Computed values

DFT (r2SCAN) gives scheelite calcium tungsten oxide ([110]–[001] shear strain: +4.5%) a median ħω of optical transitions of 8.793 eV, an energy relative to the unstrained structure of 2.817 meV/atom and a shearing stress (τ) of 1.512 GPa.

DFT (PBEsol) predicts that tetragonal ordered Zr0.5Ti0.5O2 (I41md) (P = 9 GPa) has a static relative permittivity of 96.7. As measured, Zr0.5Ti0.5O2 (phase not stated) at ambient pressure has a static permittivity of 39 (ceramic, cation-ordered, at 8.6 GHz).

hybrid DFT (HSE06) gives Ru2Pt7 (P-31m) an electronic DOS in a window of about ±0.2 eV centered on the Fermi energy of 1.063 states/eV per atom.

RPA@r2SCAN gives hexagonal SnAgSr (P-6m2) a ΔH_f of -0.53 eV atom⁻¹.

DFT (PBEsol) gives monoclinic MnScCl5 (C2/c) (remark: doubtful) an average electron effective mass of 1.87 mₑ.

hybrid DFT (HSE06) predicts that cubic Rh2MnS4 (Fd-3m) has a theoretical band-gap energy of 1.87 eV.

DFT (PBEsol) gives Sc2S3 (Fddd) (+0.8% uniaxial strain along [001]) a directional harmonic mean hole mass ⟨1/m_h*⟩⁻¹ of 0.481 mₑ, an energy relative to the unstrained structure of 0.437 meV/atom and a uniaxial stress (+ tensile, − compressive) of 0.851 GPa.

DFT (PBEsol) gives Ti2Ag3 (I4/mmm) (at 5 GPa) a volume per atom of 16.0 Å³/atom.

vdW-DF3-opt2 predicts that rhombohedral Ni2Ca5Sr3S12 (R32) has an average electron effective mass of 0.54 mₑ.

r2SCAN-L predicts that orthorhombic Mn2CaNP (Cmcm) has an electronic DOS in a window of about ±0.2 eV centered on the Fermi energy of 0.547 states/eV per atom, a spin polarization near the Fermi level of -23.60 % and a maximum local spin moment of 1.323 μB.

DFT (PBEsol) predicts that orthorhombic Cu3Pt (Pmm2) (-3% strain applied along the [010] axis) has a volume per atom of 12.4 Å³/atom.

rVV10 predicts that monoclinic C3H5ClN2S (P21/c) has a lowest optical phonon frequency at Γ (imaginary shown as negative) of 26.14 cm⁻¹.